Calculated properties

## MgZn<sub>2</sub>O<sub>3</sub> [P6<sub>3</sub>mc], external pressure of 6 GPa
rigid-ion Morse (force field) results
V/N: 11 Å³/atom